Relaxed structures from a DFT study of the reaction MoF5* → MoF4* + F* on Si-terminated tetragonal MoSi2(112) precovered with 14.5 F per nm²

They can include metastable forms and reference structures, such as a clean host or a free molecule. Learned potentials proposed many of the starting structures, and made any amorphous part.

A slab (F18Mo24Si60), relaxed in rev-vdW-DF2 with the first 48 atoms held:
102
Lattice="12.8556 0 0 -3.222 9.6417 0 0 0 25" pbc="T T F"
Si 3.178 3.18 6
Si 9.606 3.18 6
Si -0.039 6.394 6
Si 6.389 6.394 6
Si 3.172 9.608 6
Si 9.6 9.608 6
Si 5.609 2.397 6.673
Si 12.036 2.397 6.673
Si 2.392 5.611 6.673
Si 8.82 5.611 6.673
Si -0.825 8.825 6.673
Si 5.603 8.825 6.673
Mo 1.581 1.583 7.321
Mo 8.009 1.583 7.321
Mo 4.793 4.797 7.321
Mo 11.22 4.797 7.321
Mo 1.576 8.011 7.321
Mo 8.004 8.011 7.321
Si 3.982 0.769 7.968
Si 10.41 0.769 7.968
Si 0.765 3.983 7.968
Si 7.193 3.983 7.968
Si 3.977 7.197 7.968
Si 10.404 7.197 7.968
Si 3.196 3.199 8.641
Si 9.624 3.199 8.641
Si -0.02 6.413 8.641
Si 6.407 6.413 8.641
Si 3.191 9.627 8.641
Si 9.619 9.627 8.641
Mo 5.597 2.385 9.289
Mo 12.024 2.385 9.289
Mo 2.38 5.599 9.289
Mo 8.808 5.599 9.289
Mo -0.836 8.813 9.289
Mo 5.591 8.813 9.289
Si 1.57 1.571 9.937
Si 7.997 1.571 9.937
Si 4.781 4.785 9.937
Si 11.209 4.785 9.937
Si 1.564 7.999 9.937
Si 7.992 7.999 9.937
Si 4 0.787 10.609
Si 10.428 0.787 10.609
Si 0.784 4.001 10.609
Si 7.212 4.001 10.609
Si 3.995 7.215 10.609
Si 10.423 7.215 10.609
Mo -0.038 6.392 11.239
Mo 3.152 9.626 11.248
Mo 3.188 3.2 11.263
Mo 9.597 3.177 11.252
Mo 6.423 6.382 11.303
Mo 9.607 9.613 11.309
Si 5.579 2.374 11.947
Si 2.346 5.617 11.856
Si 11.978 2.383 12.01
Si 8.827 5.555 11.98
Si -0.811 8.758 11.993
Si 5.567 8.797 11.961
Si 7.952 1.545 12.533
Si 1.597 1.607 12.479
Si 4.783 4.79 12.536
Si 11.226 4.791 12.452
Si 7.999 7.96 12.57
Si 1.587 8.059 12.559
Mo 3.985 0.829 13.131
Mo 3.93 7.144 13.082
Mo 10.429 0.807 13.22
Mo 0.855 4.049 13.16
Mo 7.21 4.026 13.204
Mo -2.354 7.225 13.225
Si 6.224 6.394 13.839
Si 3.023 3.003 13.894
Si 3.322 9.437 13.86
Si 9.413 9.396 13.858
Si -0.475 5.833 14.22
Si 9.03 2.655 14.327
Si 2.375 5.742 14.441
Si 5.434 1.608 14.926
F 2.864 0.189 15.042
F 6.189 3.085 15.045
Si 8.174 5.291 14.982
Si 11.521 2.118 15.058
F 0.046 3.032 15.091
F 9.493 6.261 15.118
Si -0.972 8.285 15.096
F 6.231 9.42 15.124
F 0.38 0.534 15.218
F 10.484 3.587 15.178
F 0.554 7.667 15.346
F 3.601 3.522 15.365
Si 6.386 7.875 15.635
F 8.537 2.194 15.81
F -0.746 5.511 15.791
F 2.295 5.757 16.045
F 5.202 1.287 16.469
F 7.826 5.066 16.52
F 7.751 7.954 16.456
F -1.61 8.199 16.549
F 11.346 1.683 16.576
F 5.241 7.639 16.701
